First-principles data

MnBi2Te4, neutral Te vacancy (next to 3 Mn) in a sheet, 28-atom cell; PBEsol; geometric thickness (center to center of the outermost atoms) 10.82 Å; average outward breathing displacement of the defect's nearest neighbours 0.163 Å; maximum host-atom displacement 0.367 Å
VSe2, As substituting for Se in a sheet, 12.5% As; PBE; geometric thickness (center to center of the outermost atoms) 3.238 Å; ⟨d⟩ from the doped site to its 3 NNs 2.523 Å; change in the in-plane area per atom -1.233 %
MoTe₂, arsenic substitutional on tellurium in a sheet, 4.17% As; PBE; geometric thickness (center to center of the outermost atoms) 3.760 Å; ⟨d⟩ from the doped site to its 3 NNs 2.582 Å; change in the in-plane area per atom -0.803 %
MoSe₂, niobium substitutional on molybdenum in a sheet, 14.3% Nb; PBEsol; geometric thickness (center to center of the outermost atoms) 3.354 Å; ⟨d⟩ from the doped site to its 6 NNs 2.561 Å; change in the in-plane area per atom 0.989 %
Bi₃SbTe₆, neutral antimony-on-bismuth antisite (site 2 of 3) in a sheet, 20-atom cell; PBE; geometric thickness (center to center of the outermost atoms) 7.547 Å; average outward breathing displacement of the defect's nearest neighbours -0.055 Å; maximum host-atom displacement 0.085 Å
Al₂TeSe, neutral tellurium-on-selenium antisite in a sheet, 36-atom cell; PBEsol; geometric thickness (center to center of the outermost atoms) 5.256 Å; average outward breathing displacement of the defect's nearest neighbours 0.092 Å; maximum host-atom displacement 0.109 Å
HfTiS₂Se₂, bromine substitutional on sulfur in a sheet, under -1.6% of biaxial strain in its plane, 25% Br; PBEsol; geometric thickness (center to center of the outermost atoms) 3.286 Å; ⟨d⟩ from the doped site to its 3 NNs 2.700 Å; change in the in-plane area per atom 0.000 %
TiSn₃S₇Se, antimony substitutional on tin (next to 5 S and 1 Se) in a sheet, 11.1% Sb; PBE; geometric thickness (center to center of the outermost atoms) 3.101 Å; ⟨d⟩ from the doped site to its 6 NNs 2.588 Å; change in the in-plane area per atom 0.025 %
SnSe₂, neutral tin-on-selenium antisite in a sheet, under +0.5% of biaxial strain in its plane, 36-atom cell; PBE; geometric thickness (center to center of the outermost atoms) 4.044 Å; average outward breathing displacement of the defect's nearest neighbours 0.185 Å; maximum host-atom displacement 0.722 Å
As₂Se₃, neutral selenium-on-arsenic antisite (6-fold site) in a sheet, 30-atom cell; LDA; geometric thickness (center to center of the outermost atoms) 5.609 Å; average outward breathing displacement of the defect's nearest neighbours 0.011 Å; maximum host-atom displacement 0.076 Å
ZrSn₂S₆, neutral vacant sulfur site (next to 2 Sn and 1 Zr) in a sheet, 27-atom cell; r2SCAN; geometric thickness (center to center of the outermost atoms) 3.232 Å; average outward breathing displacement of the defect's nearest neighbours 0.121 Å; maximum host-atom displacement 0.517 Å
Sb₂S₃, iodine substitutional on sulfur (6-fold site) in a sheet, under -0.5% of biaxial strain in its plane, 3.7% I; PBEsol; geometric thickness (center to center of the outermost atoms) 6.719 Å; ⟨d⟩ from the doped site to its 6 NNs 3.121 Å; change in the in-plane area per atom 0.000 %
NbS2, neutral S vacancy in a sheet, 36-atom cell; LDA; geometric thickness (center to center of the outermost atoms) 3.339 Å; average outward breathing displacement of the defect's nearest neighbours 0.419 Å; maximum host-atom displacement 0.434 Å
Al₂SeS, neutral vacant aluminum site (next to 1 Al and 3 Se) in a sheet, 36-atom cell; PBEsol; geometric thickness (center to center of the outermost atoms) 5.027 Å; average outward breathing displacement of the defect's nearest neighbours -0.714 Å; maximum host-atom displacement 1.081 Å
As2Te3, S substituting for As (3-fold site) in a sheet, 12.5% S; PBE; geometric thickness (center to center of the outermost atoms) 6.334 Å; ⟨d⟩ from the doped site to its 3 NNs 2.694 Å; change in the in-plane area per atom 0.378 %
CuTe, neutral Te-on-Cu antisite in a sheet, 32-atom cell; PBEsol; geometric thickness (center to center of the outermost atoms) 4.705 Å; average outward breathing displacement of the defect's nearest neighbours 0.115 Å; maximum host-atom displacement 1.372 Å
Bi₂Te₃, neutral vacant tellurium site (3-fold site) in a sheet, 35-atom cell; PBE; geometric thickness (center to center of the outermost atoms) 7.538 Å; average outward breathing displacement of the defect's nearest neighbours -0.084 Å; maximum host-atom displacement 0.142 Å
trigonal H₂P₂ZrO₆ (P3̄m1), nanosheet, 1 layer; PBE+D3(BJ); geometric thickness (center to center of the outermost atoms) 6.102 Å; lattice parameter a 5.469 Å
HfSSe, bismuth substitutional on hafnium in a sheet, 14.3% Bi; PBE; geometric thickness (center to center of the outermost atoms) 3.135 Å; ⟨d⟩ from the doped site to its 6 NNs 2.856 Å; change in the in-plane area per atom 2.263 %
GeTe, gallium substitutional on germanium in a sheet, 12.5% Ga; PBEsol; geometric thickness (center to center of the outermost atoms) 3.208 Å; ⟨d⟩ from the doped site to its 5 NNs 2.914 Å; change in the in-plane area per atom -2.578 %
MoS2, Sb substituting for S in a sheet, 7.14% Sb; PBEsol; geometric thickness (center to center of the outermost atoms) 3.662 Å; ⟨d⟩ from the doped site to its 3 NNs 2.786 Å; change in the in-plane area per atom 0.250 %
TiSe₂, neutral vacant selenium site in a sheet, 36-atom cell; PBE; geometric thickness (center to center of the outermost atoms) 3.300 Å; average outward breathing displacement of the defect's nearest neighbours 0.398 Å; maximum host-atom displacement 0.400 Å
GaGeTe, neutral Ge vacancy in a sheet, 24-atom cell; PBEsol; geometric thickness (center to center of the outermost atoms) 8.149 Å; average outward breathing displacement of the defect's nearest neighbours -0.466 Å; maximum host-atom displacement 1.144 Å
Sn3S4Se2, neutral Sn vacancy (next to 3 S and 3 Se) in a sheet, 27-atom cell; PBEsol; geometric thickness (center to center of the outermost atoms) 3.333 Å; average outward breathing displacement of the defect's nearest neighbours -0.383 Å; maximum host-atom displacement 2.267 Å
trigonal MgAl₂H₈ (P3̄m1), nanosheet, 1 layer; PBE+D3(BJ); geometric thickness (center to center of the outermost atoms) 6.821 Å; lattice parameter a 5.177 Å
GaSe, neutral vacant gallium site in a sheet, 36-atom cell; PBEsol; geometric thickness (center to center of the outermost atoms) 4.864 Å; average outward breathing displacement of the defect's nearest neighbours -0.640 Å; maximum host-atom displacement 1.186 Å
AsPTe3, neutral Te vacancy (next to 3 P) in a sheet, 30-atom cell; PBE; geometric thickness (center to center of the outermost atoms) 6.005 Å
HfTaSe4, Bi substituting for Se (next to 2 Hf and 1 Ta) in a sheet, 12.5% Bi; PBE; geometric thickness (center to center of the outermost atoms) 3.781 Å; ⟨d⟩ from the doped site to its 3 NNs 3.020 Å; change in the in-plane area per atom -0.571 %
HfNbS₄, neutral vacant sulfur site (next to 2 Hf and 1 Nb) in a sheet, under +1% of biaxial strain in its plane, 36-atom cell; PBEsol; geometric thickness (center to center of the outermost atoms) 3.245 Å; average outward breathing displacement of the defect's nearest neighbours 0.391 Å; maximum host-atom displacement 0.487 Å
Ge₂Sb₄Se₃Te₅, neutral vacant antimony site (site 2 of 4) in a sheet, 28-atom cell; PBEsol; geometric thickness (center to center of the outermost atoms) 10.54 Å; average outward breathing displacement of the defect's nearest neighbours -0.132 Å; maximum host-atom displacement 0.485 Å
CdCl₂, indium substitutional on cadmium in a sheet, 8.33% In; PBEsol; geometric thickness (center to center of the outermost atoms) 2.941 Å; ⟨d⟩ from the doped site to its 6 NNs 2.748 Å; change in the in-plane area per atom 0.911 %
SnGeS₂, aluminum substitutional on tin in a sheet, 25% Al; PBE; geometric thickness (center to center of the outermost atoms) 8.112 Å; ⟨d⟩ from the doped site to its 3 NNs 2.339 Å; change in the in-plane area per atom -0.399 %